DFT results

| compound | space group | system | theory | defect formation energy [eV] |
|---|---|---|---|---|
| Hf₂Al₃ | Fdd2, no. 43 | neutral vacancy on the aluminum sublattice (VAl), 8a position, fractional coordinates 0, 0, 0.13, aluminum-rich environment | r2SCAN | 2.39 |
| BaIn2O4 | P21/c | neutral O vacancy, site 4e at 0.28 0.2 0.82, O-rich | r2SCAN | 3.64 |
| Ba₂SrIrO₆ | C2/m, no. 12 | neutral vacancy on the oxygen sublattice (VO), 4i, frac. coords. 0.28 0 0.22, μ_O at the O-rich limit | r2SCAN | 3.21 |
| mullite-type Bi₂Ga₄O₉ | - | neutral vacancy on the oxygen sublattice (VO), 8i, frac. coords. 0.13 0.79 0.24, μ_O at the O-rich limit | r2SCAN | 4.15 |
| Ba₃In₂P₄ | C2/c, no. 15 | neutral vacancy on the barium sublattice (VBa), in the barium-rich limit, 4e position at fractional coordinates 0, 0.1, 0.25 | r2SCAN+rVV10 | 4.80 |
| KLiWO₄·H₂O | Pbca, no. 61 | neutral vacancy on the lithium sublattice (VLi), Li-rich | r2SCAN | 6.05 |
| NaHSO₄ | P2₁/c, no. 14 | neutral vacancy on the sodium sublattice (VNa), Na-rich | r2SCAN | 6.15 |
| CaCuF4 | I4/mcm | neutral Ca vacancy, Ca-rich | r2SCAN | 12.31 |
| double perovskite Ba₂MgMoO₆ | - | neutral vacancy on the oxygen sublattice (VO), O-rich | r2SCAN | 4.94 |
| ordered ZnTe₀.₅Se₀.₅ | P3m1, no. 156 | neutral vacancy on the tellurium sublattice (VTe), Te-rich | r2SCAN+rVV10 | 2.99 |
| BaSr3O4 | Cmmm | neutral O vacancy, site 4h at 0.26 0 0.5, O-rich | r2SCAN | 6.72 |
| Ba₃ZnNb₂O₉ | P3̄m1, no. 164 | neutral vacancy on the zinc sublattice (VZn), Zn-rich | r2SCAN | 6.50 |
| Mg₂Rh₅ZnB₂ | P4/mbm, no. 127 | neutral vacancy on the rhodium sublattice (VRh), 8j, frac. coords. 0.07 0.22 0.5, μ_Rh at the Rh-rich limit | r2SCAN | 2.08 |
| ordered W₀.₅Mo₀.₅S₂ | Amm2, no. 38 | neutral vacancy on the molybdenum sublattice (VMo), Mo-rich | r2SCAN+rVV10 | 7.14 |
| Hf₂ZrCu₆ | P6/mmm, no. 191 | neutral vacancy on the copper sublattice (VCu), Cu-rich | r2SCAN | 1.54 |
| AgPdF₆ | P1̄, no. 2 | neutral vacancy on the silver sublattice (VAg), 1a position, fractional coordinates 0, 0, 0, silver-rich environment | r2SCAN | 4.47 |
| MnCl₂·H₂O | Pnma, no. 62 | neutral vacancy on the chlorine sublattice (VCl), 4c site (0.47, 0.25, 0.63), under Cl-rich conditions | r2SCAN+U+rVV10 | 4.22 |
| CrF5 | Pbcm | neutral F vacancy, site 4d at 0.02 0.02 0.25, F-rich | r2SCAN+U+rVV10 | 1.57 |
| Ba₃Ti₂O₇ | Fmm2, no. 42 | neutral vacancy on the barium sublattice (VBa), 8c site (0, 0.18, 0.0), under Ba-rich conditions | r2SCAN | 8.68 |
| Co4N | Pm-3m | neutral N vacancy, N-rich | r2SCAN | -0.05 |
| cubic TiS₂ | - | neutral vacancy on the titanium sublattice (VTi), Ti-rich | r2SCAN | 6.22 |
| MnAlF5 | Cmcm | neutral F vacancy, site 8f at 0 0.17 0.12, F-rich | r2SCAN+U | 6.65 |
| Sc5Ge3 | P63/mcm | neutral Sc vacancy, site 4d at 1/3 2/3 0, Sc-rich | r2SCAN | 2.31 |
| MgB₇ | Imma, no. 74 | neutral vacancy on the magnesium sublattice (VMg), in the magnesium-rich limit, 4e position at fractional coordinates 0, 0.25, 0.63 | r2SCAN | 2.34 |